Simulation summary

Task: estimate the DFT-PBEsol result for In2Ga2NSb3 in P3m1 (sheared by +2.4% between the [11-20] and [0001] axes).
Answer: lowest optical phonon frequency at Γ (imaginary shown as negative) 24.51 cm⁻¹

Q: What does MACE-MPA-0 (machine-learned potential) give for ZnCrF6 in R-3?
A: The mean atomic volume is 14 Å³/atom.

Q: What does DFT-PBEsol give for Ti2CAs in R3m?
A: The room-temperature resistivity is 25 μΩ·cm.

Q: What does HISS give for ZrMoN in P31m?
A: The theoretical VBM–CBM gap is 0.0 eV.

Task: estimate the DFT-HSE06 result for Cu3AsSe4 in P-43m (under an applied pressure of 0.5 GPa).
Answer: lowest optical phonon frequency at Γ (imaginary shown as negative) 55.42 cm⁻¹

Q: What does SCAN+rVV10 give for Pb2CdSnSe4 in R3m (remark: doubtful)?
A: The effective mass of electrons is 0.15 m_e.

Q: What does DFT-HSE06 give for IrRhAl2 in Fm-3m?
A: The theoretical VBM–CBM gap is 0.0 eV.

Q: What does DFT-HSE06 give for Mg6NPSb2 in Fm-3m?
A: The theoretical minimum direct band gap is 1.227 eV and the directionally averaged hole effective mass (harmonic mean) is 0.197 m_e.